First-principles data

alpha-Ga2O3 (space group R-3c), C on O's site, charge +4, C relaxed off the site, like an interstitial beside a vacancy, no free-carrier scattering, 1e20 defects/cm³, averaged over directions / HSE06 (partly with r2SCAN force constants) + T-matrix and Boltzmann transport (remark: the same calculation in r2SCAN missed its lab check on dopants that give free carriers; the defect's scattering is probably a little low) / relative lowering of the 300 K lattice thermal conductivity 39 % / thermal resistivity increment ΔW (300 K) 43 m K/kW
a-In-Ga-O (cation ratio In:Ga = 1:1), Ga atom (bonded to 4 O; 3.43 Å from the defect) at interstitial H (charge +1; as a hydroxyl; nearest metals Ga at 2.5 Å, Ga at 2.6 Å, In at 2.7 Å, In at 3.0 Å and In at 3.0 Å) / HSE06 on r2SCAN geometries (remark: such values missed their lab check; a learned potential made the glass) / NQCC C_Q for Ga-71 16.7 MHz
trimolybdenum silicide (space group Pm3̄n), free-standing 0.46 nm thick (111) film, 7-layer slab, Si-terminated on both sides / DFT (r2SCAN) / g(E_F), electronic density of states per atom at the Fermi level 0.832 states/(eV atom)
the reaction TaCp(NH)(CO)* → TaCp(CO)* + NH* on N-terminated ε-TaN(10-11) / RPBE//rev-vdW-DF2 (remark: this method puts whole depositions too far uphill) / ΔE_r (each adsorbed species calculated separately) -0.63 eV